Computed values

low-density a-InGaZnO4 model with ρ = 5.53 g·cm⁻³, metal atom (of those within 4 Å) whose 1s level changes most at interstitial H (charge +1) by HSE06 on r2SCAN geometries (remark: such values missed their lab check, which had only other elements; a learned potential made the glass; some sites include a lasting rearrangement of the glass) => size of the quadrupole coupling C_Q of ¹¹⁵In (mean over 11 sites where that is In) 268 MHz, size of the quadrupole coupling C_Q of ¹¹⁵In (lowest of 11 sites where that is In) 173 MHz, size of the quadrupole coupling C_Q of ¹¹⁵In (highest of 11 sites where that is In) 346 MHz, scatter (1σ) of the size of the quadrupole coupling C_Q of ¹¹⁵In (over 11 sites where that is In) 49 MHz, size of the quadrupole coupling C_Q of ¹¹⁵In (mean over the 7 sites where it's bonded to 5 O) 288 MHz, size of the quadrupole coupling C_Q of ¹¹⁵In (mean over the 4 sites where it's bonded to 6 O) 232 MHz